Calculated properties

1. La₃CuZn₂ (Cmmm, #65): DFT-r2SCAN volume 25.6 Å³ per atom
2. SrIn₂Ga (Amm2, #38): DFT-r2SCAN resistivity times mean free path along worst axis 27.9 ×10⁻¹⁶ Ω m²
3. Nb₂BN (Cmcm, #63): DFT-r2SCAN quadrupole coupling size (N) 0.052 MHz, highest NQR line (N) 0.046 MHz
4. C10H12O4S (P21): r2SCAN+rVV10 mean Bader basin volume (C) 10.1 Å³, mean Bader basin volume (H) 6.2 Å³, mean Bader basin volume (O) 16.9 Å³, mean Bader basin volume (S) 6.8 Å³
5. LiPu2Cl6 (P21/c): DFT-HSE06 theoretical band gap 0.32 eV
6. SrIn₂SnBr₆ (R3, #146): DFT-HSE06 theoretical band gap 3.31 eV
7. Cs₂NaCrF₆ (R3̄m, #166): r2SCAN+U bulk modulus 40 GPa
8. Ni₆GaSe₂ (I4mm, #107): DFT-r2SCAN bulk modulus 132 GPa
9. cadmium sulfate (CdSO₄) (Cmcm, #63): DFT-r2SCAN electron mass (along a) 0.42 m_e, electron mass (along b) 0.46 m_e, electron mass (along c) 0.47 m_e
10. CoMnFeO₄ (P4₁22, #91): r2SCAN+U bulk modulus 173 GPa
11. LaPdCrO₆ (P3̄1c, #163): DFT-r2SCAN shear modulus 47.8 GPa, Young's modulus 130 GPa, Poisson ratio 0.36, density 5.67 g/cm³, hydrostatic bulk modulus 145 GPa, universal anisotropy index 1.2
12. Fe3Te2Se (Cmm2): r2SCAN+rVV10 mean Bader basin volume (Fe) 13.6 Å³, mean Bader basin volume (Te) 35.8 Å³, mean Bader basin volume (Se) 29.7 Å³
13. strontium monocarbide (SrC) (C2/m, #12): r2SCAN+rVV10 density 3.00 g/cm³
14. Sr₄MgNb₃O₁₂ (Im3̄m, #229): DFT-r2SCAN mean Bader basin volume (Sr) 16.5 Å³, mean Bader basin volume (Mg) 4.5 Å³, mean Bader basin volume (Nb) 8.9 Å³, mean Bader basin volume (O) 13.5 Å³
15. Ag3Ga2 (Pnma): DFT-r2SCAN mean Bader charge (Ag) -0.15 e, mean Bader charge (Ga) 0.23 e
16. SrPdCuZn (R3m, #160): DFT-r2SCAN nearest neighbours (Cu–Zn) 2.53 Å, nearest neighbours (Pd–Zn) 2.53 Å, nearest neighbours (Sr–Cu) 3.01 Å
17. K₂CeCu₂Se₄ (C2/m, #12): r2SCAN+rVV10 hole mass (along b) 0.45 m_e, hole mass (along a) 15 m_e
18. Sr₂MgIn₃Ga₄ (P4̄m2, #115): DFT-r2SCAN electrons per atom (filled shells, In 5s) 1.1, band centre from the Fermi level (filled shells, In 5s) -6.26 eV, electrons per atom (filled shells, In 5p) 2.4, band centre from the Fermi level (filled shells, In 5p) -3.24 eV, electrons per atom (filled shells, Ga 4s) 1.2, band centre from the Fermi level (filled shells, Ga 4s) -6.32 eV
19. TiMoB3 (Cmcm): DFT-r2SCAN (remark: metallic, and in good metals electrons carry most of the heat) bulk over shear modulus 1.22, longitudinal sound speed 9.78 km/s, transverse sound speed 6.11 km/s, mean sound speed 6.73 km/s, Debye temperature 956 K, minimum lattice thermal conductivity 2.8 W/(m K)
20. Ag₂Hg₃US₆ (C2/m, #12): r2SCAN with spin–orbit coupling valence spin splitting 0.00 meV, valence spin splitting coefficient α 0.00 eV Å, conduction spin splitting 0.00 meV, conduction spin splitting coefficient α 0.00 eV Å
21. ZrAgZn11 (C2/m): DFT-r2SCAN volume 14.9 Å³ per atom
22. ordered Mg₀.₅Cd₀.₅S (I4̄2d, #122): DFT-HSE06 theoretical band gap 3.23 eV
23. HfRh₂Ir (P4/mmm, #123): DFT-r2SCAN wavelength (dip in reflectance) 500 nm, reflectance (dip in reflectance) 37 %
24. Np₃HfZr₂N₆ (C2/m, #12): DFT-r2SCAN quadrupole coupling size (Zr) 3.68 MHz, highest NQR line (Zr) 1.10 MHz